## β-Ga2O3 (C2/m), Be on Ga's site next to Hf on Ga's site, charge +1, spin 1/2, on the Ga site with 4 O at a mean 1.84 Å and the Ga site with 6 O at a mean 2.00 Å, about C1 symmetry, nucleus: Ga with 6 O at 1.92 to 2.11 Å, 2.11 Å from the atom with the most spin
r²SCAN on HSE06 geometries results
C_Q(⁶⁹Ga): 20.1 MHz
N↑ − N↓ in the atom's Voronoi cell: -0.007 electrons

## α-GaN, Ga vacancy defect complexed with Sc substituting for Ga, charge -1, spin 1, about Cs symmetry, nucleus: Ga with 4 N at 1.92 to 1.94 Å, 1.93 Å from the atom with the most spin, mean of 2 alike
HSE results
C_Q(⁶⁹Ga): 9.81 MHz
asymmetry of the EFG tensor: 0.89
N↑ − N↓ in the atom's Voronoi cell: -0.002 electrons
s-projected spin magnetization within the atom's PAW sphere: -0.005 electrons
p-orbital spin population in the atom's PAW sphere: -0.010 electrons
d-projected spin magnetization within the atom's PAW sphere: 0.010 electrons